First-principles data

Ag3CuS2 [R-3m, no. 166] / SCAN+rVV10 / heat of formation -0.1 eV per atom
aluminum antimonate (AlSbO4) [P2/c, no. 13] / r²SCAN / heat of formation -2.3 eV per atom
Mg2In3 [R-3m, no. 166] / r²SCAN / heat of formation -0.1 eV per atom
BiInS3 [R-3, no. 148] / r²SCAN / heat of formation -0.6 eV per atom
AgTlGeBr6 [P312, no. 149] / PBEsol / heat of formation -0.6 eV per atom
Ti2TaAl5 [I4/mmm, no. 139] / HSE06 (remark: doubtful: it includes the strain energy of another functional's geometry) / heat of formation -0.4 eV per atom
Ba2CdTe2F2 [P-4m2] / LAK (remark: doubtful: it includes the strain energy of another functional's geometry) / heat of formation -2.6 eV per atom
Na2MgZrTe4 [P2/m, no. 10] / PBEsol / heat of formation -0.9 eV per atom
Pb3Hf2TiO9 [P3m1, no. 156] / MACE-MPA-0 (machine-learned potential) / heat of formation -2.6 eV per atom
HfTiCu [I4mm] / r²SCAN / heat of formation -0.1 eV per atom
BaCdO2 [R-3m] / PBEsol / heat of formation -1.7 eV per atom
SrY2Ag2Au [I4mm, no. 107] / r2SCAN+SOC / heat of formation -0.5 eV per atom
CoRu3Sn8 [P422] / optB86b-vdW (remark: doubtful: it includes the strain energy of another functional's geometry) / heat of formation -0.1 eV per atom
TiNi2B2 [I4/mmm, no. 139] / HSE06 (remark: doubtful: it includes the strain energy of another functional's geometry) / heat of formation -0.6 eV per atom
Ti4S5 [I4/m, no. 87] / r²SCAN / heat of formation -1.6 eV per atom
InPd5As [P4/mmm, no. 123] / MACE-MPA-0 (machine-learned potential) / heat of formation -0.5 eV per atom